First-principles data

1. Si (elemental silicon) (Fd-3m, no. 227), interstitial chromium at a coherent (111) twin boundary, charge state +1: HSE06 on r²SCAN geometries (remark: not checked against measurements) segregation energy (on the lowest site in the fault, negative if bound) -0.010 eV
2. S substituting for one Si atom in the top layer of the Co/Si-terminated CoSi(100) surface, S moves off-site on relaxation: r²SCAN+rVV10 on rescaled rev-vdW-DF2 geometries (remark: the same calculation in rev-vdW-DF2 missed its lab check on pure metals; the slab may have a lower magnetic state) segregation energy (from the like site 4.4 Å deep, negative if this site is favored) -2.33 eV
3. InN (P63mc), Tl on In's site at the I2 stacking fault on (0001), charge 0: PBEsol on r²SCAN geometries (remark: not checked against measurements) segregation energy (on the site nearest the fault plane, negative if bound) -0.036 eV
4. W (wolfram) (Im-3m, no. 229), niobium on the tungsten sublattice at the γus configuration for (110) slip by 1/2[1-11]: RPBE on r²SCAN geometries (remark: not checked against measurements) segregation energy (on the site nearest the fault plane, negative if bound) -0.030 eV
5. InSb (indium monoantimonide) (F-43m, no. 216), substitutional B on the In site at the (111) intrinsic stacking fault, charge state 0: PBEsol on rescaled r²SCAN geometries (VASP) (remark: not checked against measurements; the reference site may not be converged) segregation energy (on the site nearest the fault plane, negative if bound) 0.031 eV, segregation energy (on the lowest site near the fault, negative if bound) 0.001 eV
6. CdTe (F-43m), Mg on Cd's site at the intrinsic stacking fault on (111), charge 0: PBEsol on r²SCAN geometries (remark: not checked against measurements) segregation energy (on the site nearest the fault plane, negative if bound) -0.007 eV
7. Ge_Sc in ScSi(010) (Sc-terminated, top-plane site), axes c < a < b: RPBE on rescaled rev-vdW-DF2 geometries (remark: the same calculation in rev-vdW-DF2 missed its lab check on pure metals; run without spin, though it may be magnetic; reference state: run without spin, though it may be magnetic) segregation energy (from the like site 4.8 Å deep, negative if this site is favored) -1.19 eV
8. Ir (iridium) (Fm-3m, no. 225), interstitial fluorine at a coherent (111) twin boundary: RPBE on r²SCAN geometries (remark: not checked against measurements) segregation energy (on the lowest site in the fault, negative if bound) -0.069 eV
9. Cu (copper) (Fm-3m, no. 225), Cu-site Sb at the (111) ESF: DFT (r2SCAN) (remark: not checked against measurements) segregation energy (on the site nearest the fault plane, negative if bound) -0.137 eV
10. Au (gold) (Fm-3m, no. 225), rhenium on the gold sublattice at the γus configuration for (111) slip by 1/6[11-2]: PBEsol on r²SCAN geometries (remark: not checked against measurements; this method finds another magnetic state) segregation energy (on the site nearest the fault plane, negative if bound) 0.179 eV, segregation energy (on the lowest site near the fault, negative if bound) 0.012 eV
11. Ru (elemental ruthenium) (P6_3/mmc, no. 194), tungsten on a ruthenium site at an I1-type (0001) stacking fault: DFT (r2SCAN) (remark: not checked against measurements; the reference site may not be converged) segregation energy (on the site nearest the fault plane, negative if bound) -0.059 eV
12. BN (boron nitride) (F-43m, no. 216), Cu interstitial at the (111) intrinsic stacking fault, charge state +1: HSE06 on r²SCAN geometries (remark: not checked against measurements) segregation energy (on the lowest site in the fault, negative if bound, from the side of the polar fault on which the guest's energy is lower) -0.749 eV
13. ZnSe (zinc monoselenide) (F-43m, no. 216), H interstitial at the (111) intrinsic stacking fault, charge state +1: HSE06 on r²SCAN geometries (remark: not checked against measurements) segregation energy (on the lowest site in the fault, negative if bound, from the side of the polar fault on which the guest's energy is lower) -0.058 eV
14. Ag (metallic silver) (Fm-3m, no. 225), substitutional Li solute on the Ag site at a coherent (111) twin boundary: RPBE on r²SCAN geometries (remark: not checked against measurements) segregation energy (on the site nearest the fault plane, negative if bound) -0.004 eV
15. B in place of one Ti atom 0.2 Å below the TiN(100) surface, B moves off-site on relaxation: rev-vdW-DF2 (remark: this method missed its lab check on pure metals; run without spin, though it may be magnetic; reference state: run without spin, though it may be magnetic) segregation energy (from the like site 4.2 Å deep, negative if this site is favored) -0.35 eV
16. Pt (platinum) (Fm-3m, no. 225), substitutional Cr on the Pt site at the (111) intrinsic stacking fault: DFT (r2SCAN) (remark: not checked against measurements) segregation energy (on the site nearest the fault plane, negative if bound) 0.040 eV, segregation energy (on the lowest site near the fault, negative if bound) -0.034 eV
17. Al occupying a single Si vacancy 3.1 Å below the δ-Ni2Si(100) surface with Ni termination, lattice constants ordered b < a < c: r²SCAN+rVV10 on rescaled rev-vdW-DF2 geometries (remark: the same calculation in rev-vdW-DF2 missed its lab check on pure metals) segregation energy (from the like site 3.5 Å deep, negative if this site is favored) 0.10 eV
18. AlAs (aluminium arsenide) (F-43m, no. 216), substitutional Sn on the As site at the (111) intrinsic stacking fault, charge state -1: PBEsol on r²SCAN geometries (remark: not checked against measurements) segregation energy (on the site nearest the fault plane, negative if bound, from the side of the polar fault on which the guest's energy is lower) -0.004 eV, segregation energy (on the lowest site near the fault, negative if bound, from the side of the polar fault on which the guest's energy is lower) -0.011 eV
19. GaN (gallium mononitride) (F-43m, no. 216), substitutional Mg on the Ga site at the (111) intrinsic stacking fault, charge state -1: HSE06 on r²SCAN geometries (remark: not checked against measurements) segregation energy (on the site nearest the fault plane, negative if bound, from the side of the polar fault on which the guest's energy is lower) 0.049 eV, segregation energy (on the lowest site near the fault, negative if bound, from the side of the polar fault on which the guest's energy is lower) -0.014 eV
20. SiC (P63mc), Tl on Si's site at the single Shockley stacking fault (4,2) on (0001), 6H polytype, Zhdanov numbers counted towards the Si face, charge -1: HSE06 on r²SCAN geometries (remark: not checked against measurements) segregation energy (on the site nearest the fault plane, negative if bound, from the side of the polar fault on which the guest's energy is lower) 0.012 eV, segregation energy (on the lowest site near the fault, negative if bound, from the side of the polar fault on which the guest's energy is lower) -0.046 eV
21. AlN (aluminium nitride) (P6_3mc, no. 186), thallium on an aluminum site at an I2-type (0001) stacking fault, charge state 0: HSE06 on r²SCAN geometries (remark: not checked against measurements) segregation energy (on the site nearest the fault plane, negative if bound) -0.316 eV
22. ZnTe (F-43m), Mn on Zn's site at the coherent twin boundary on (111), a rotation twin, charge 0: DFT (r2SCAN) (remark: not checked against measurements) segregation energy (on the site nearest the fault plane, negative if bound) -0.012 eV, change in the fault energy per 1% of sites (estimated for a dilute random solution) -0.1 mJ/m²
23. Zr (zirconium) (P6_3/mmc, no. 194), H interstitial at the (0001) I2 stacking fault: DFT (r2SCAN) (remark: not checked against measurements) segregation energy (on the lowest site in the fault, negative if bound) -0.211 eV
24. ZnO (zinc monoxide) (P6_3mc, no. 186), Cu substituting for Zn at a prismatic stacking fault (PSF) on (11-20), fault vector 1/2[1-101], defect charge q = -1: PBEsol on r²SCAN geometries (remark: not checked against measurements; the charge may not stay on the guest) segregation energy (on the site nearest the fault plane, negative if bound) -0.252 eV
25. GaAs (gallium monoarsenide) (F-43m, no. 216), substitutional Sc solute on the Ga site at a coherent (111) twin boundary, ortho-twin, in the 0 charge state: r²SCAN (VASP) (remark: not checked against measurements) segregation energy (on the site nearest the fault plane, negative if bound) -0.059 eV, segregation energy (on the lowest site near the fault, negative if bound) -0.064 eV, change in the fault energy per 1% of sites (of the Ga sites, estimated for a dilute random solution) -1.2 mJ/m²
26. GaP (F-43m), S on P's site at the intrinsic stacking fault on (111), charge +1: r²SCAN (VASP) (remark: not checked against measurements; uncertain by about 0.005 eV from the potential step across the fault) segregation energy (on the site nearest the fault plane, negative if bound, from the side of the polar fault on which the guest's energy is lower) -0.015 eV
27. RuAl (ruthenium monoaluminide) (Pm-3m, no. 221), substitutional Cu on the Ru site at the [001](110) unstable stacking fault: DFT (r2SCAN) (remark: not checked against measurements; the reference site may not be converged; this method probably overstates the magnetism; the straight path's top, though a path that relaxes sideways is lower) segregation energy (on the site nearest the fault plane, negative if bound) 0.299 eV, segregation energy (on the lowest site near the fault, negative if bound) -0.017 eV
28. Rh (metallic rhodium) (Fm-3m, no. 225), substitutional Sc solute on the Rh site at a coherent (111) twin boundary: DFT (r2SCAN) (remark: not checked against measurements) segregation energy (on the site nearest the fault plane, negative if bound) -0.064 eV, segregation energy (on the lowest site near the fault, negative if bound) -0.132 eV
29. Ge (Fd-3m), Pb on Ge's site at the extrinsic stacking fault on (111), charge 0: PBEsol on rescaled r²SCAN geometries (VASP) (remark: not checked against measurements) segregation energy (on the site nearest the fault plane, negative if bound) 0.000 eV, segregation energy (on the lowest site near the fault, negative if bound) -0.040 eV
30. InP (indium monophosphide) (F-43m, no. 216), substitutional Te solute on the P site at a coherent (111) twin boundary, ortho-twin, in the +1 charge state: PBEsol on rescaled r²SCAN geometries (VASP) (remark: not checked against measurements; uncertain by about 0.005 eV from the potential step across the fault) segregation energy (on the site nearest the fault plane, negative if bound, from the side of the polar fault on which the guest's energy is lower) -0.007 eV
31. Al3Sc (scandium trialuminide) (Pm-3m, no. 221), titanium on the aluminum sublattice at an SISF on (111), rigid-body shift (1/3)[-1-12]: RPBE on r²SCAN geometries (remark: not checked against measurements) segregation energy (on the site nearest the fault plane, negative if bound) -0.154 eV
32. MoSi2 (I4/mmm), Ta on Mo's site at the stacking fault on (110), with a shift of 1/4[1-11]: RPBE on r²SCAN geometries (remark: not checked against measurements) segregation energy (on the site nearest the fault plane, negative if bound) 0.021 eV, segregation energy (on the lowest site near the fault, negative if bound) -0.065 eV